1. Li2S [Pnma], (010) surface, 9.4 Å film: HSE06 theoretical smallest direct gap 4.066 eV
2. YScN₂(0 0 1) surface [I4₁/amd, no. 141], 11.6 Å slab: HISS theoretical band gap 1.64 eV
3. RuCo₂Cu [P4/mmm, no. 123], Ag-on-Cu substitution (AgCu), 1 out of 8: MS-B86bl (remark: doubtful: it includes the strain energy of another functional's geometry) substitution energy 1.00 eV
4. Hf₂S (dihafnium sulfide) [P6₃/mmc, no. 194]: HSE12s density of states within about 0.4 eV of the Fermi level 0.349 states/eV per atom
5. ordered Sn₀.₂₅Ge₀.₇₅S₀.₅Se₀.₅ [R3m, no. 160], neutral antisite Sn on the Ge sublattice (SnGe) (site 3 of 3), 32-atom supercell, referenced to the pure elements: PBEsol defect formation energy -0.25 eV
6. ScPt₂Ge [Cmcm, no. 63]: MS1 density of states within about 0.4 eV of the Fermi level 0.287 states/eV per atom
7. Ta2TiSiC4 [P3m1], (11-20) surface, 8.2 Å film: HSE06 density of states within about 0.2 eV of the Fermi level 0.249 states/eV per atom
8. Zr₈Au(1 0 0) surface [I4/mmm, no. 139], 14.3 Å slab: HSE06 work function 3.38 eV
9. Be2Cu4SnGeS8 [C2]: PET-MAD-S 1.6 (machine-learned potential) transverse speed of sound in a polycrystal 2.933 km/s, elastic Debye temperature 373.8 K
10. Zr₄PtSi [P4/mcc, no. 124]: r²SCAN+SOC density of states within about 0.4 eV of the Fermi level 0.900 states/eV per atom
11. MgSc₂Ge₂ [P4/mbm, no. 127], neutral Ge vacancy (VGe), 30 atoms per supercell: r2SCAN density of states within about 0.4 eV of the Fermi level 0.386 states/eV per atom
12. ordered Cs₀.₅Rb₀.₅BrF(1 1 0) surface [I4mm, no. 107], 11.8 Å slab: HISS theoretical band gap 4.64 eV
13. Ag3Cu2Al3 [R3m], (11-20) surface, 7.1 Å film: r2SCAN mean distance to the nearest neighbour 2.592 Å, distance between the film's outermost nuclei 5.692 Å, shortest distance between two atoms 2.391 Å
14. KAuCl₂ [C2/m, no. 12]: WC (remark: doubtful: it includes the strain energy of another functional's geometry) energy of formation -1.06 eV per atom
15. Ti3Ru4Zn [R-3m], (11-20) surface, 8.6 Å film: r2SCAN density of states within about 0.2 eV of the Fermi level 0.693 states/eV per atom
16. Ga₂InP₂As [Pmm2, no. 25]: PET-OMat-S (machine-learned potential) volume 23.6 Å³ per atom